r2SCAN meta-GGA run on SrZn2Sn2 (P21/m), (100) surface, 14.0 Å film (remark: doubtful) finished: N(E) within ~0.2 eV of E_F = 0.264 states/eV per atom
DFT (PBEsol) run on W2Mo3, thin film exposing the (110) face, about 9 Å thick, with Nb for the outermost Mo finished: N(E) within ~0.2 eV of E_F = 0.752 states/eV per atom
r2SCAN meta-GGA run on Co5GeSi4 (P4/m), (110) surface, 13.6 Å film finished: N(E) within ~0.2 eV of E_F = 0.388 states/eV per atom
HSE06 hybrid DFT run on PtAu3, thin film exposing the (11-20) face, about 7 Å thick ({110} on the underlying cubic axes), with Pd for the outermost Au finished: N(E) within ~0.2 eV of E_F = 0.532 states/eV per atom
DFT (PBEsol) run on Nb2CN (P-6m2), (11-20) surface, 7.5 Å film finished: N(E) within ~0.2 eV of E_F = 0.729 states/eV per atom
r²SCAN+rVV10 run on ScRu2CoGa4 (R-3m), (11-20) surface, 10.6 Å film finished: N(E) within ~0.2 eV of E_F = 0.542 states/eV per atom
DFT (PBEsol) run on Nb2CoSi2 (No. 12), (010) face, 5.5 Å film finished: N(E) within ~0.2 eV of E_F = 1.048 states/eV per atom
SOGGA run on ScPd4Ga2Al (No. 166) finished: N(E) within ~0.2 eV of E_F = 0.423 states/eV per atom